Calculations on the band of the bend of SiH bonded to three Si (2 modes per cell) at the reacting site after the step GeH4(g) → GeH3* + H* (at the two atoms of one dimer (bare Si and bare Si)) on clean Si(001)-2×1 (2.4 nm² cell) with rev-vdW-DF2 (remark: not checked against measurements; the product may have lower forms) yield an absolute IR intensity A per cell (E-field perpendicular to the surface) of 0.3 km/mol.
Calculations on the band of the Si-H stretch of SiH3 bonded to O (the higher in wavenumber of 2 such; one mode per cell) at the reacting site before the step O-H* + O-SiH3* → (O)2SiH2* + H2 (earlier: SiH3(NiPr2) binds at O-H and loses NiPr2 as HNiPr2) on SiO₂ (amorphous, surface OH: 4.1 nm⁻²) (slab model with a cell area of 1.5 nm²) with GGA-PBEsol (remark: not checked against measurements; one small patch, and a learned potential made the glass; rough, from few k-points) yield an IR band intensity per simulation cell (sum over both field directions parallel to the surface) of 56 km/mol.